Q: What does r2SCAN give for CuBO2 (space group I-42d) (at 300 K)?
A: The κL,a is 5.0 W/m·K, the b-axis lattice thermal conductivity is 5.0 W/m·K and the c-axis phonon thermal conductivity kph is 5.6 W/m·K.

Task: estimate the r2SCAN+SOC result for conduction-band electrons in B3 AlP.
Answer: Seebeck coefficient S at T = 900 K and doping concentration 1e+18 cm⁻³ -607 uV/K, Seebeck coefficient S at T = 900 K and doping concentration 1e+19 cm⁻³ -409 uV/K, Seebeck coefficient S at T = 900 K and doping concentration 1e+20 cm⁻³ -220 uV/K and Seebeck coefficient S at T = 900 K and doping concentration 1e+21 cm⁻³ -83 uV/K

Q: What does r2SCAN give for orthorhombic SrPd (space group Cmcm)?
A: The unscreened plasma frequency is 1.9 eV, the rms Fermi velocity is 0.39 ×10⁶ m/s, the logarithmic average phonon frequency ω_log is 9.3 meV, the Allen–Dynes root-mean-square phonon frequency ω2 is 11 meV, the electron-phonon coupling constant λ times mean square phonon energy is 13 meV² and the median phonon energy weighted by α²F(ω)/ω is 10 meV.

Q: What does r2SCAN and r2SCAN+rVV10 give for monoclinic CsBiSiS4 (space group P2_1/c)?
A: The static dielectric constant κ is 16.9.

Task: estimate the r2SCAN result for quartz-type GaAsO4 (calculated at 300 K).
Answer: cubic anharmonic force as a percentage of the harmonic force at classical thermal displacements 16, 100 × τ_4ph⁻¹/τ_total⁻¹ for heat-carrying modes 30 and Wigner coherence term as a percentage of total κL 8

Q: What does r2SCAN give for triclinic BaBiO(AsO4) (space group P-1) (calculated at 300 K)?
A: The phonon thermal conductivity in the a direction inside one 100 nm grain is 1.7 W/m·K, the b-axis κph within one 100 nm crystallite is 2.1 W/m·K and the intragranular κ_lat along the c axis (grain size 100 nm) is 1.5 W/m·K.

Q: What does r2SCAN and HSE06 give for monoclinic AgRuF5 (space group C2/c)?
A: The highest infrared-active longitudinal optical mode frequency is 676 cm⁻¹.

Q: What does r2SCAN give for Rb2LiPO4 (space group Cmc21)?
A: The Rb phonon band center is 86 cm⁻¹, the Li phonon band center is 454 cm⁻¹, the P phonon band center is 629 cm⁻¹ and the O phonon band center is 466 cm⁻¹.

Q: What does r2SCAN+rVV10 give for tetragonal CdMoTeO6 (space group P-42_1m)?
A: The mean onsite force constant of the cadmium atoms is 148 N/m, the mean onsite force constant of the molybdenum atoms is 879 N/m, the mean onsite force constant of the tellurium atoms is 392 N/m and the mean onsite force constant of the oxygen atoms is 234 N/m.

Q: What does r2SCAN+SOC give for orthorhombic Ag2HgSI2 (space group Cmc2_1)?
A: The intrinsic carrier concentration at 900 K is 2.2e+15 cm⁻³.

Q: What does r2SCAN give for orthorhombic CuMgO2 (space group Cmme)?
A: The energy above the convex hull is 38 meV atom⁻¹, the atomisation energy per atom is 4.66 eV atom⁻¹ and the ρ is 5.28 g/cm3.

Q: What does r2SCAN give for monoclinic La2CrO6 (space group C2/c)?
A: The RMS atomic displacement (O, a axis, 298 K) is 0.113 Å, the rms displacement u_rms of O along [010] at T = 298 K is 0.114 Å and the 298 K rms displacement ⟨u_c²⟩^(1/2) of oxygen atoms is 0.102 Å.

Q: What does r2SCAN+SOC give for valence-band holes in elpasolite-type (NH4)2NaAlF6 (remark: The holes are so heavy that they may hop rather than move in bands, which the calculation assumes)?
A: The Seebeck coefficient S at T = 300 K and doping concentration 1e+18 cm⁻³ is 843 uV/K, the Seebeck coefficient S at T = 300 K and doping concentration 1e+19 cm⁻³ is 644 uV/K, the Seebeck coefficient S at T = 300 K and doping concentration 1e+20 cm⁻³ is 446 uV/K and the Seebeck coefficient S at T = 300 K and doping concentration 1e+21 cm⁻³ is 247 uV/K.

Task: estimate the r2SCAN+SOC result for conduction-band electrons in tetragonal MgHfWO6 (space group P4_2nm).
Answer: Seebeck coefficient S at T = 600 K and doping concentration 1e+18 cm⁻³ -757 uV/K, Seebeck coefficient S at T = 600 K and doping concentration 1e+19 cm⁻³ -558 uV/K, Seebeck coefficient S at T = 600 K and doping concentration 1e+20 cm⁻³ -360 uV/K and Seebeck coefficient S at T = 600 K and doping concentration 1e+21 cm⁻³ -167 uV/K

Task: estimate the HSE06+SOC result for monoclinic Ba5Bi2O2 (space group C2/m).
Answer: thermopower S (undoped, T = 600 K) -251 uV/K and thermopower S (undoped, T = 900 K) -270 uV/K

Q: What does r2SCAN give for rhombohedral BiZnO3 (space group R3) (remark: without LO-TO splitting)?
A: The highest phonon wavenumber at q = 0 (without LO–TO splitting) is 579 cm⁻¹.

Q: What does r2SCAN give for tetragonal SrMn2AsP (space group I4mm) (calculated at 600 K)?
A: The median phonon group velocity (heat-carrying modes, κ_max direction) is 1.6 km s⁻¹ and the median phonon lifetime (heat-carrying modes, κ_max direction) is 2.6 ps.

Q: What does r2SCAN and PBEsol give for KGd2CuS4 (space group Cmcm)?
A: The frequency of the strongest IR mode is 188 cm⁻¹, the integrated intensity of the strongest infrared absorption band is 1043 km/mol, the total infrared intensity is 3041 km/mol and the highest infrared-active longitudinal optical mode frequency is 328 cm⁻¹.

Task: estimate the r2SCAN result for rhombohedral CsClO3 (space group R3m) (remark: signs depend on the cell's orientation).
Answer: second-order nonlinear coefficient d22 0.66 pm/V, second-order nonlinear coefficient d33 0.65 pm/V and second-order nonlinear coefficient d31 -0.31 pm/V

Task: estimate the r2SCAN result for monoclinic Zr6C5O (space group C2/m).
Answer: superconducting gap Δ 0.054 meV, London magnetic penetration depth 48 nm, ξ 2100 nm, Sommerfeld constant γ including the electron-phonon factor (1 + λ) 8.1 mJ/(K² mol of formula units), total DOS at the Fermi level (both spins) 0.21 per eV per atom and unscreened plasma frequency 4.8 eV

Q: What does r2SCAN give for tetragonal ordered Zr0.75Ti0.25O2 (space group I-42m)?
A: The pressure dependence ∂νi/∂P of the highest-frequency vibration is 2.2 cm-1/GPa, the mode Grüneisen parameter γ of the highest optical phonon is 0.59, the minimum mode Grüneisen parameter for frequencies at or above 50 cm-1 is -1.0 and the bulk modulus of elasticity is 198 GPa.

Task: estimate the r2SCAN result for half-Heusler YNiBi.
Answer: C11 182 GPa, C12 40.9 GPa and C44 46.1 GPa

Q: What does r2SCAN+SOC give for rhombohedral CdAl4As4Se (space group R3m)?
A: The undoped a-axis Seebeck coefficient at 900 K is -508 uV/K and the thermoelectric power of the undoped crystal parallel to the c axis at 900 K is -548 uV/K.

Q: What does r2SCAN+SOC give for electrons in Ca2P2S6 (space group P21/c)?
A: The maximum power factor divided by relaxation time at 300 K is 14 ×10¹⁰ W/(m K² s), the maximum power factor divided by relaxation time at 600 K is 24 ×10¹⁰ W/(m K² s) and the maximum power factor divided by relaxation time at 900 K is 29 ×10¹⁰ W/(m K² s).